{"formula": "theta-alumina", "case": "Si–N defect pair (Si_Al–N_O), ground-state configuration in each charge state", "xc": "hybrid DFT (HSE06)", "remark": "not checked against measurements", "lowest principal elastic dipole moment at charge 0 (positive sign: defect expands the lattice) [eV]": -3.2, "intermediate eigenvalue of the elastic dipole tensor in charge state 0 (positive for lattice expansion) [eV]": -1.6, "largest principal value of the elastic dipole tensor in charge state 0 (positive for lattice expansion) [eV]": 1.6}
{"formula": "the aqueous conversion of [CuI2(H2O)]⁻ (distorted trigonal planar, singlet) to [CuI2(H2O)2]⁻ (tetrahedral, singlet)", "case": "balanced by liquid water", "xc": "LC-ωPBE-D3(BJ)/SMD//B3LYP-D4 with no outer waters", "remark": "not checked against measurements", "standard Gibbs free energy change at 25 °C [kJ/mol]": 15.8}